1. Si, As-C pair (As_Si–Cᵢ), charge 0, spin 1/2, about Cs symmetry, nucleus: Si with 1 C at 1.85 Å and 3 Si at 2.35 to 2.44 Å, 1.85 Å from the atom with the most spin: DD-PBE0 on HSE06 geometries (remark: sensitive to the k-mesh) Voronoi spin population of the atom 0.013 electrons